{"formula": "ScBi2InO6", "sg": "No. 146", "case": "Pb atom occupying a Bi lattice site (site 2 of 2), 1 in 8", "xc": "PBEsol", "substitution energy E_sub [eV]": 1.20}
{"formula": "brownmillerite Ba2In2O5", "case": "Zn atom occupying an In lattice site (6-fold site), 1 in 8", "xc": "r2SCAN", "substitution energy E_sub [eV]": 2.29}
{"formula": "Nb2Ni9Cu", "sg": "No. 123", "case": "W atom occupying a Nb lattice site, 1 in 8", "xc": "mBEEF", "remark": "doubtful: it includes the strain energy of another functional's geometry", "substitution energy E_sub [eV]": 0.93}
{"formula": "Sn3GeO8", "sg": "No. 47", "case": "F atom occupying an O lattice site (site 4 of 4), 1 in 16", "xc": "PBEsol+D3(BJ)", "remark": "doubtful: it includes the strain energy of another functional's geometry", "substitution energy E_sub [eV]": 0.01}
{"formula": "Hf2Zn2Ga", "sg": "No. 127", "case": "Sn atom occupying a Ga lattice site, 1 in 6", "xc": "MACE-MPA-0 (machine-learned potential)", "substitution energy E_sub [eV]": 0.17}
{"formula": "Cu2CdSnS2Se2", "sg": "No. 42", "case": "I atom occupying a Se lattice site, 1 in 8", "xc": "r²SCAN+SOC", "remark": "doubtful: it includes the strain energy of another functional's geometry", "substitution energy E_sub [eV]": 1.04}
{"formula": "AuCu2GaTe4", "sg": "No. 121", "case": "Zn atom occupying a Ga lattice site, 1 in 4", "xc": "HSE06", "substitution energy E_sub [eV]": 0.57}
{"formula": "Sr3AsClBr2", "sg": "No. 123", "case": "Se atom occupying a Br lattice site, 1 in 8", "xc": "PET-OMat-S (machine-learned potential)", "substitution energy E_sub [eV]": 1.06}